First-principles data

[r2SCAN+rVV10] monoclinic Rb2USnSe4 (space group P2/m, #10): theoretical least direct gap = 0.90 eV, theoretical band gap with spin-orbit coupling = 0.49 eV
[HSE06] orthorhombic Rb2PtClF3 (space group Amm2, #38): theoretical band gap = 3.8 eV
[r2SCAN] rhombohedral YSc2MgAu4 (space group R-3m, #166) (remark: metallic, and in good metals electrons carry most of the heat): bulk over shear modulus = 2.59, longitudinal sound speed = 3.74 km/s, transverse sound speed = 1.89 km/s, mean sound speed = 2.12 km/s, Debye temperature = 232 K, minimum lattice thermal conductivity = 0.57 W/(m K)
[r2SCAN] triclinic Mg4In7Sn (space group P-1, #2): elastic constant (C11) = 62.7 GPa, elastic constant (C12) = 36.4 GPa, elastic constant (C13) = 35.9 GPa, elastic constant (C22) = 62.4 GPa, elastic constant (C23) = 41.2 GPa, elastic constant (C33) = 59.8 GPa